PET-OMAD-S (machine-learned potential) gives V3PbC in Cmcm (remark: without LO-TO splitting) a highest optical phonon frequency at Γ of 773 cm⁻¹.
PBEsol gives Nb2NiSb in #11 (remark: without LO-TO splitting) a highest optical phonon frequency at Γ of 274 cm⁻¹.
MACE-MPA-0+D3(BJ) (machine-learned potential) gives Cu2SrSe2 in #164 (remark: without LO-TO splitting) a highest optical phonon frequency at Γ of 183 cm⁻¹.
MACE-MPA-0 (machine-learned potential) predicts that TiNi6Ge6 in #191 (remark: without LO-TO splitting) has a highest optical phonon frequency at Γ of 340 cm⁻¹.
PET-OMat-S (machine-learned potential) gives FeNi2Pd2Cu3 in #99 (remark: without LO-TO splitting) a highest optical phonon frequency at Γ of 255 cm⁻¹.
PET-MAD-S 1.6 (machine-learned potential) predicts that MgAgInTe3 in Cm (remark: without LO-TO splitting) has a highest optical phonon frequency at Γ of 262 cm⁻¹.
PET-OMat-S (machine-learned potential) gives Ti3Sb in #63 (remark: without LO-TO splitting) a highest optical phonon frequency at Γ of 268 cm⁻¹.
PET-OMat-S (machine-learned potential) gives GdAgGe in #194 (remark: without LO-TO splitting) a highest optical phonon frequency at Γ of 204 cm⁻¹.
EAM (force field) gives Au4Ni in #139 (remark: without LO-TO splitting) a highest optical phonon frequency at Γ of 193 cm⁻¹.
SevenNet-0 (machine-learned potential) gives V6Al2C in #71 (remark: doubtful; without LO-TO splitting) a highest optical phonon frequency at Γ of 602 cm⁻¹.
MACE-MPA-0 (machine-learned potential) predicts that Fe2Ni7 in #162 (remark: without LO-TO splitting) has a highest optical phonon frequency at Γ of 257 cm⁻¹.
PET-OMat-S (machine-learned potential) gives AgMn2GaSe4 in #121 (remark: not the ground state; without LO-TO splitting) a highest optical phonon frequency at Γ of 227 cm⁻¹.